Boltzmann equation in the hybrid HSE06, with Co's mass set to 27 gives ZnCo2O4 (Fd-3m) (temperature: 300, mass of: Co, mass: 27.0) a κ_C/(κ_P + κ_C) at T = 300 K (phonon BTE, HSE06, mass substitution on one element) of 1.93 %, a HSE06-BTE ratio of four-phonon to total scattering for heat-conducting modes at T = 300 K, with the mass of one atomic species altered of 2.7 %, a κ_L-weighted median phonon MFP at 300 K (HSE06 BTE, one element's atomic mass modified) of 203.6 nm, a lattice thermal conductivity along the a axis at 300 K from the Boltzmann transport equation using HSE06, with the mass of one element altered of 47.88 W m-1 K-1, a lattice thermal conductivity along the b axis at 300 K from the Boltzmann transport equation in HSE06 with the atomic mass of one element changed of 47.88 W m-1 K-1 and a c-axis κ_L at 300 K (HSE06, phonon BTE, one element's mass modified) of 47.88 W m-1 K-1.
AMSET without the carriers' screening of phonons (r²SCAN's bands fitted to HSE06's, with spin-orbit coupling) predicts that AgMgAuSiTe4 (#82) (temperature: 600, bands: hse06, carriers: electrons, doping: 19) has an AMSET-calculated electron mobility μ_e at 600 K of 153 cm²/Vs, a μ_e (AMSET, 600 K, second-best axis) of 143 cm²/Vs, a fraction of electron scattering due to polar phonons in the pure crystal at 600 K of 93 %, a Fröhlich scattering rate for electrons in the pristine material at 600 K of 56.6 per ps, an AMSET-calculated mobility at 600 K for an electron concentration of 10¹⁹ cm⁻³ of 95 cm²/Vs and an electrical conductivity σ calculated with AMSET for 10¹⁹ cm⁻³ electron doping at 600 K of 153 S/cm.
r²SCAN+rVV10 predicts that B3ON2H (#8) has a formation energy of -1.37 eV atom⁻¹.
hybrid DFT (HSE06) predicts that CsIr3Te8 (#2) has a theoretical smallest direct gap of 0.82 eV.
DFT (r2SCAN) gives MgPt2O4 (#88) a magnetization M of 0.00 μB/atom.
r²SCAN's bands fitted to HSE06's (with spin-orbit coupling) predicts that Cu2HgSiTe4 (Pmn21) (temperature: 600, bands: hse06, carriers: holes, doping: 19) has a HSE06+SOC band gap of the bands used of 0.76 eV.
DFT (r2SCAN) predicts that Ba2HgTaO6 (Fm-3m) has a bulk modulus K of 130 GPa.
DFT (r2SCAN) predicts that AgCuB2Se4 (#82) has a V/N of 18.1 Å3/atom.
r²SCAN+U+rVV10 gives BeCo2O4 (Pnma) a formation energy of -1.73 eV atom⁻¹.
DFT (r2SCAN) gives La3Ti2Ge2Si2N11 (Pba2) a shear elastic modulus of 65 GPa and a Young's modulus E of 165 GPa.
an index that was given by hand predicts that GdScS3 (#62) (gap: HSE06, wavelength: 193, period: 100, width: 30, height: 150) (remark: with an index that was given by hand) has a polarization extinction ratio (PER) of the wire grid at 193 nm of 41.5 dB, a WGP transmission T (λ = 193 nm) of 27 %, an index of refraction of the film at 193 nm of 2.20 and an extinction coefficient k of the film at 193 nm of 1.27.
r²SCAN+rVV10 predicts that CsGeCl3 (#14) has a magnetization M of 0.00 μB/atom.